Computed values

- HfO6Zr2 (Immm), under an applied pressure of 4 GPa: PET-MAD-S 1.6 (machine-learned potential) cell volume per atom 10.7 Å^3/atom
- CdMgSSe (Pmm2): LAK cell volume per atom 26.4 Å^3/atom